DFT results

Calculations on Li15Ge4 (I-43d) with r²SCAN yield a plasma frequency of 1.7 eV, an RMS Fermi speed of 0.21 ×10⁶ m/s, a N(EF) for both spins of 0.40 per eV per atom, a total e–ph coupling constant of 0.45, a transport electron-phonon coupling constant of 0.45 and an energy below which phonons contribute 50% of the transport coupling constant λtr of 29 meV.

Calculations on ScIr2In (P4/mmm) with r²SCAN yield a plasma frequency of 3.3 eV, an RMS Fermi speed of 0.60 ×10⁶ m/s, a N(EF) for both spins of 0.19 per eV per atom, a total e–ph coupling constant of 0.10, a transport electron-phonon coupling constant of 0.11 and an energy below which phonons contribute 50% of the transport coupling constant λtr of 12 meV.

Calculations on LaPdSi (I4_1md) with r²SCAN yield a Drude plasma frequency in the a direction of 3.4 eV and a ħω_p,c of 2.6 eV.

Calculations on ZrNi2Al5 (I4/mmm) with r²SCAN yield a Drude plasma frequency in the a direction of 4.7 eV and a ħω_p,c of 2.9 eV.

Calculations on MgAu2Ga (P63/mmc) with r²SCAN yield a plasma frequency of 6.5 eV, an RMS Fermi speed of 1.19 ×10⁶ m/s, an Allen–Dynes logarithmically averaged phonon energy of 10 meV, a λ-weighted rms phonon frequency √⟨ω²⟩ of 14 meV, a product λ⟨ω²⟩ of electron-phonon coupling strength and mean-square phonon energy of 62 meV² and a phonon energy at which the cumulative electron-phonon coupling λ(ω) reaches half its total of 8.9 meV.

Calculations on Sc2BC2 (I4/mmm) with r²SCAN yield a plasma frequency of 3.9 eV, an RMS Fermi speed of 0.45 ×10⁶ m/s, an Allen–Dynes logarithmically averaged phonon energy of 43 meV, a λ-weighted rms phonon frequency √⟨ω²⟩ of 56 meV, a product λ⟨ω²⟩ of electron-phonon coupling strength and mean-square phonon energy of 960 meV² and a phonon energy at which the cumulative electron-phonon coupling λ(ω) reaches half its total of 40 meV.

With PBEsol with spin–orbit coupling, we obtain for Sc5Sb4Te (I4/m) a plasma frequency of 3.4 eV, an RMS Fermi speed of 0.62 ×10⁶ m/s, an Allen–Dynes logarithmically averaged phonon energy of 18 meV, a λ-weighted rms phonon frequency √⟨ω²⟩ of 21 meV, a product λ⟨ω²⟩ of electron-phonon coupling strength and mean-square phonon energy of 72 meV² and a phonon energy at which the cumulative electron-phonon coupling λ(ω) reaches half its total of 24 meV.

Calculations on zirconium tin carbide MAX phase with PBEsol with spin–orbit coupling yield a plasma frequency of 4.7 eV, an RMS Fermi speed of 0.55 ×10⁶ m/s, a N(EF) for both spins of 0.47 per eV per atom, a total e–ph coupling constant of 0.45, a transport electron-phonon coupling constant of 0.42 and an energy below which phonons contribute 50% of the transport coupling constant λtr of 21 meV.

Calculations on Hf2Ga (I4/mcm) with PBEsol with spin–orbit coupling yield a Drude plasma frequency in the a direction of 3.5 eV and a ħω_p,c of 5.1 eV.

Calculations on CaCu5-type LaCu5 (P6/mmm) with r²SCAN yield a Drude plasma frequency in the a direction of 4.1 eV and a ħω_p,c of 6.7 eV.

With PBEsol with spin–orbit coupling, we obtain for PtGa (P2_13) a plasma frequency of 2.8 eV, an RMS Fermi speed of 0.46 ×10⁶ m/s, an Allen–Dynes logarithmically averaged phonon energy of 12 meV, a λ-weighted rms phonon frequency √⟨ω²⟩ of 15 meV, a product λ⟨ω²⟩ of electron-phonon coupling strength and mean-square phonon energy of 49 meV² and a phonon energy at which the cumulative electron-phonon coupling λ(ω) reaches half its total of 11 meV.

With r²SCAN, we obtain for SrMg2Pt (Cmcm) a plasma frequency of 4.3 eV, an RMS Fermi speed of 0.52 ×10⁶ m/s, a N(EF) for both spins of 0.63 per eV per atom, a total e–ph coupling constant of 0.38, a transport electron-phonon coupling constant of 0.35 and an energy below which phonons contribute 50% of the transport coupling constant λtr of 11 meV.